Computed values

Zr2Ta3C5 [R-3m], -3.6% biaxial strain in the (0001) plane by PBEsol → lattice parameter a 3.085 Å, c-axis lattice parameter 40.25 Å, mass density 11.79 g cm⁻³, average nearest-neighbor distance ⟨d_NN⟩ 2.214 Å, min. Ta–1NN distance 2.187 Å, longest Ta bond length in the first coordination shell 2.208 Å